Calculated properties

Q: What does r²SCAN give for NaCu$_{2}$NbS$_{4}$ (space group #40)?
A: The main component V$_{zz}$ of the EFG tensor at Na is 0.18 ×10²¹ V/m², the EFG asymmetry parameter η at the Na site is 0.72, the size of the Na NMR quadrupolar coupling C$_{Q}$ is 0.452 MHz, the highest ν$_{NQR}$(Na) is 0.245 MHz, the main component V$_{zz}$ of the EFG tensor at Nb is -4.03 ×10²¹ V/m² and the EFG asymmetry parameter η at the Nb site is 0.18.

Q: What does r²SCAN give for Cu$_{3}$Zn$_{4}$Ga (space group #51)?
A: The main component V$_{zz}$ of the EFG tensor at Ga is -1.76 ×10²¹ V/m², the EFG asymmetry parameter η at the Ga site is 0.47, the size of the Ga NMR quadrupolar coupling C$_{Q}$ is 7.29 MHz and the highest ν$_{NQR}$(Ga) is 3.78 MHz.

Q: What does r²SCAN give for Cu$_{3}$Zn$_{2}$ (space group #12)?
A: The main component V$_{zz}$ of the EFG tensor at Zn is -0.82 ×10²¹ V/m², the EFG asymmetry parameter η at the Zn site is 1, the size of the Zn NMR quadrupolar coupling C$_{Q}$ is 2.43 MHz and the highest ν$_{NQR}$(Zn) is 0.642 MHz.

Task: estimate the r²SCAN result for Ti$_{2}$TaZn (space group #123).
Answer: main component V$_{zz}$ of the EFG tensor at Ti -0.69 ×10²¹ V/m², EFG asymmetry parameter η at the Ti site 0.00, size of the Ti NMR quadrupolar coupling C$_{Q}$ 4.11 MHz, highest ν$_{NQR}$(Ti) 0.880 MHz, main component V$_{zz}$ of the EFG tensor at Ta -14.5 ×10²¹ V/m² and EFG asymmetry parameter η at the Ta site 0.00

Q: What does r²SCAN give for CmCr$_{2}$B$_{6}$ (space group #71)?
A: The main component V$_{zz}$ of the EFG tensor at Cr is 5.12 ×10²¹ V/m², the EFG asymmetry parameter η at the Cr site is 0.40, the size of the Cr NMR quadrupolar coupling C$_{Q}$ is 18.6 MHz and the highest ν$_{NQR}$(Cr) is 9.53 MHz.

Task: estimate the r²SCAN result for spinel Zr$_{3}$N$_{4}$.
Answer: main component V$_{zz}$ of the EFG tensor at N -0.12 ×10²¹ V/m², EFG asymmetry parameter η at the N site 0.00, size of the N NMR quadrupolar coupling C$_{Q}$ 0.059 MHz and highest ν$_{NQR}$(N) 0.045 MHz

Q: What does r²SCAN give for Mg$_{3}$Ag$_{2}$Zn$_{4}$ (space group #12)?
A: The main component V$_{zz}$ of the EFG tensor at Ag is -4.07 ×10²¹ V/m² and the EFG asymmetry parameter η at the Ag site is 0.73.

Q: What does r²SCAN+rVV10 give for Cs$_{3}$Rb$_{2}$NaBr$_{6}$ (space group #12)?
A: The main component V$_{zz}$ of the EFG tensor at Rb is 2.26 ×10²¹ V/m², the EFG asymmetry parameter η at the Rb site is 0.13, the size of the Rb NMR quadrupolar coupling C$_{Q}$ is 7.29 MHz, the highest ν$_{NQR}$(Rb) is 3.65 MHz, the main component V$_{zz}$ of the EFG tensor at Na is 0.129 ×10²¹ V/m² and the EFG asymmetry parameter η at the Na site is 0.55.

Task: estimate the r²SCAN result for Hf$_{3}$NiPt$_{2}$GaAl$_{2}$ (space group #38).
Answer: main component V$_{zz}$ of the EFG tensor at Ni 2.48 ×10²¹ V/m², EFG asymmetry parameter η at the Ni site 0.56, size of the Ni NMR quadrupolar coupling C$_{Q}$ 9.73 MHz, highest ν$_{NQR}$(Ni) 5.11 MHz, main component V$_{zz}$ of the EFG tensor at Ga -2.23 ×10²¹ V/m² and EFG asymmetry parameter η at the Ga site 0.39

Q: What does r²SCAN+U+rVV10 give for SnVF2 (space group C2/m)?
A: The main component V$_{zz}$ of the EFG tensor at Sn is 6.67 ×10²¹ V/m², the EFG asymmetry parameter η at the Sn site is 0.25, the main component V$_{zz}$ of the EFG tensor at V is 1.32 ×10²¹ V/m², the EFG asymmetry parameter η at the V site is 0.19, the size of the V NMR quadrupolar coupling C$_{Q}$ is 1.66 MHz and the highest ν$_{NQR}$(V) is 0.355 MHz.

Task: estimate the r²SCAN+rVV10 result for C$_{13}$H$_{10}$Cl$_{2}$N$_{2}$PdS (space group #2).
Answer: main component V$_{zz}$ of the EFG tensor at S -21.1 ×10²¹ V/m², EFG asymmetry parameter η at the S site 0.69, size of the S NMR quadrupolar coupling C$_{Q}$ 35.4 MHz and highest ν$_{NQR}$(S) 19.0 MHz

Q: What does r²SCAN give for Y3IrIn3Ge2 (space group P-62m)?
A: The main component V$_{zz}$ of the EFG tensor at Ge is -9.40 ×10²¹ V/m², the EFG asymmetry parameter η at the Ge site is 0.00, the size of the Ge NMR quadrupolar coupling C$_{Q}$ is 44.5 MHz and the highest ν$_{NQR}$(Ge) is 7.42 MHz.

Q: What does r²SCAN+rVV10 give for GaBr$_{3}$ (space group #14)?
A: The main component V$_{zz}$ of the EFG tensor at Ga is -9.80 ×10²¹ V/m², the EFG asymmetry parameter η at the Ga site is 0.68, the size of the Ga NMR quadrupolar coupling C$_{Q}$ is 40.5 MHz and the highest ν$_{NQR}$(Ga) is 21.8 MHz.

Task: estimate the r²SCAN+rVV10 result for Ca$_{2}$PdIn (space group #160).
Answer: main component V$_{zz}$ of the EFG tensor at Pd 7.10 ×10²¹ V/m², EFG asymmetry parameter η at the Pd site 0.00, size of the Pd NMR quadrupolar coupling C$_{Q}$ 113 MHz, highest ν$_{NQR}$(Pd) 34.0 MHz, main component V$_{zz}$ of the EFG tensor at In 9.56 ×10²¹ V/m² and EFG asymmetry parameter η at the In site 0.00

Q: What does r²SCAN give for Sr$_{2}$CuIn$_{7}$ (space group #115)?
A: The main component V$_{zz}$ of the EFG tensor at Sr is 1.84 ×10²¹ V/m², the EFG asymmetry parameter η at the Sr site is 0.94, the size of the Sr NMR quadrupolar coupling C$_{Q}$ is 13.6 MHz, the highest ν$_{NQR}$(Sr) is 2.09 MHz, the main component V$_{zz}$ of the EFG tensor at Cu is -1.86 ×10²¹ V/m² and the EFG asymmetry parameter η at the Cu site is 0.00.

Q: What does r²SCAN give for Na$_{2}$OsCdH$_{6}$ (space group #164)?
A: The main component V$_{zz}$ of the EFG tensor at Na is 1.56 ×10²¹ V/m², the EFG asymmetry parameter η at the Na site is 0.00, the size of the Na NMR quadrupolar coupling C$_{Q}$ is 3.92 MHz, the highest ν$_{NQR}$(Na) is 1.96 MHz, the main component V$_{zz}$ of the EFG tensor at Cd is -30.8 ×10²¹ V/m² and the EFG asymmetry parameter η at the Cd site is 0.00.

Q: What does r²SCAN give for BiB3S6 (space group P1)?
A: The main component V$_{zz}$ of the EFG tensor at Bi is 66.9 ×10²¹ V/m², the EFG asymmetry parameter η at the Bi site is 0.41, the size of the Bi NMR quadrupolar coupling C$_{Q}$ is 683 MHz and the highest ν$_{NQR}$(Bi) is 112 MHz.

Task: estimate the r²SCAN result for SbP$_{4}$O$_{12}$ (space group #15).
Answer: main component V$_{zz}$ of the EFG tensor at Sb 2.55 ×10²¹ V/m², EFG asymmetry parameter η at the Sb site 0.89, size of the Sb NMR quadrupolar coupling C$_{Q}$ 33.4 MHz and highest ν$_{NQR}$(Sb) 9.01 MHz

Q: What does r²SCAN give for Er$_{2}$WO$_{6}$ (space group #13)?
A: The main component V$_{zz}$ of the EFG tensor at W is -27.7 ×10²¹ V/m² and the EFG asymmetry parameter η at the W site is 0.32.

Q: What does r²SCAN give for La2Rh3IrGa4 (space group P-4m2)?
A: The main component V$_{zz}$ of the EFG tensor at La is -16.4 ×10²¹ V/m², the EFG asymmetry parameter η at the La site is 0.12, the size of the La NMR quadrupolar coupling C$_{Q}$ is 81.4 MHz and the highest ν$_{NQR}$(La) is 17.4 MHz.

Task: estimate the r²SCAN+rVV10 result for BaAg$_{2}$SiTeS$_{3}$ (space group #8).
Answer: main component V$_{zz}$ of the EFG tensor at Si 1.62 ×10²¹ V/m², EFG asymmetry parameter η at the Si site 0.50, main component V$_{zz}$ of the EFG tensor at Te 32.8 ×10²¹ V/m² and EFG asymmetry parameter η at the Te site 0.83

Task: estimate the r²SCAN+U+rVV10 result for CuSb$_{2}$Xe$_{2}$F$_{16}$ (space group #14).
Answer: main component V$_{zz}$ of the EFG tensor at Cu 27.3 ×10²¹ V/m², EFG asymmetry parameter η at the Cu site 0.49, size of the Cu NMR quadrupolar coupling C$_{Q}$ 145 MHz, highest ν$_{NQR}$(Cu) 75.3 MHz, main component V$_{zz}$ of the EFG tensor at Sb -5.54 ×10²¹ V/m² and EFG asymmetry parameter η at the Sb site 0.66

Q: What does r²SCAN give for YRuGe$_{2}$ (space group #11)?
A: The main component V$_{zz}$ of the EFG tensor at Y is -2.50 ×10²¹ V/m², the EFG asymmetry parameter η at the Y site is 0.53, the main component V$_{zz}$ of the EFG tensor at Ru is -4.24 ×10²¹ V/m², the EFG asymmetry parameter η at the Ru site is 0.31, the size of the Ru NMR quadrupolar coupling C$_{Q}$ is 47.2 MHz and the highest ν$_{NQR}$(Ru) is 13.9 MHz.

Task: estimate the r²SCAN result for RhPd$_{2}$Zn$_{3}$Ga$_{3}$ (space group #189).
Answer: main component V$_{zz}$ of the EFG tensor at Zn 2.34 ×10²¹ V/m², EFG asymmetry parameter η at the Zn site 0.84, size of the Zn NMR quadrupolar coupling C$_{Q}$ 6.90 MHz, highest ν$_{NQR}$(Zn) 1.87 MHz, main component V$_{zz}$ of the EFG tensor at Ga -7.09 ×10²¹ V/m² and EFG asymmetry parameter η at the Ga site 0.38

Task: estimate the r²SCAN result for BaAg$_{2}$In$_{5}$ (space group #71).
Answer: main component V$_{zz}$ of the EFG tensor at Ba 3.48 ×10²¹ V/m², EFG asymmetry parameter η at the Ba site 0.42, size of the Ba NMR quadrupolar coupling C$_{Q}$ 19.8 MHz, highest ν$_{NQR}$(Ba) 10.2 MHz, main component V$_{zz}$ of the EFG tensor at Ag 2.32 ×10²¹ V/m² and EFG asymmetry parameter η at the Ag site 0.72

Q: What does r²SCAN give for CeNiGa (space group #189)?
A: The main component V$_{zz}$ of the EFG tensor at Ga is -2.95 ×10²¹ V/m², the EFG asymmetry parameter η at the Ga site is 0.85, the size of the Ga NMR quadrupolar coupling C$_{Q}$ is 12.2 MHz and the highest ν$_{NQR}$(Ga) is 6.80 MHz.

Q: What does r²SCAN give for Sr2Rh4ZnAs3 (space group P-4m2)?
A: The main component V$_{zz}$ of the EFG tensor at Sr is 0.75 ×10²¹ V/m², the EFG asymmetry parameter η at the Sr site is 0.60, the size of the Sr NMR quadrupolar coupling C$_{Q}$ is 5.50 MHz, the highest ν$_{NQR}$(Sr) is 0.890 MHz, the main component V$_{zz}$ of the EFG tensor at Zn is 1.49 ×10²¹ V/m² and the EFG asymmetry parameter η at the Zn site is 0.00.

Q: What does r²SCAN give for Ti3Ru4Al (space group I4/mmm)?
A: The main component V$_{zz}$ of the EFG tensor at Ru is 2.71 ×10²¹ V/m², the EFG asymmetry parameter η at the Ru site is 0.20, the size of the Ru NMR quadrupolar coupling C$_{Q}$ is 30.1 MHz, the highest ν$_{NQR}$(Ru) is 8.95 MHz, the main component V$_{zz}$ of the EFG tensor at Al is -0.17 ×10²¹ V/m² and the EFG asymmetry parameter η at the Al site is 0.00.

Q: What does r²SCAN give for Cs$_{2}$La$_{2}$CeO$_{6}$ (space group #12)?
A: The main component V$_{zz}$ of the EFG tensor at Cs is -15.9 ×10²¹ V/m², the EFG asymmetry parameter η at the Cs site is 0.00, the size of the Cs NMR quadrupolar coupling C$_{Q}$ is 1.32 MHz, the highest ν$_{NQR}$(Cs) is 0.283 MHz, the main component V$_{zz}$ of the EFG tensor at La is 24.6 ×10²¹ V/m² and the EFG asymmetry parameter η at the La site is 0.06.

Task: estimate the r²SCAN+rVV10 result for CsGd$_{2}$CuSe$_{3}$S (space group #63).
Answer: main component V$_{zz}$ of the EFG tensor at Cs -4.57 ×10²¹ V/m², EFG asymmetry parameter η at the Cs site 0.81, size of the Cs NMR quadrupolar coupling C$_{Q}$ 0.379 MHz, highest ν$_{NQR}$(Cs) 0.075 MHz, main component V$_{zz}$ of the EFG tensor at Gd 2.00 ×10²¹ V/m² and EFG asymmetry parameter η at the Gd site 0.65

Task: estimate the r²SCAN+rVV10 result for C4H12AuN (space group P4/nmm).
Answer: main component V$_{zz}$ of the EFG tensor at N 0.102 ×10²¹ V/m², EFG asymmetry parameter η at the N site 0.00, size of the N NMR quadrupolar coupling C$_{Q}$ 0.050 MHz, highest ν$_{NQR}$(N) 0.038 MHz, main component V$_{zz}$ of the EFG tensor at C 4.24 ×10²¹ V/m² and EFG asymmetry parameter η at the C site 0.05

Q: What does r²SCAN+rVV10 give for RbGaTe$_{2}$ (space group #140)?
A: The main component V$_{zz}$ of the EFG tensor at Rb is 5.24 ×10²¹ V/m², the EFG asymmetry parameter η at the Rb site is 0.00, the size of the Rb NMR quadrupolar coupling C$_{Q}$ is 16.9 MHz, the highest ν$_{NQR}$(Rb) is 8.45 MHz, the main component V$_{zz}$ of the EFG tensor at Ga is -1.57 ×10²¹ V/m² and the EFG asymmetry parameter η at the Ga site is 0.00.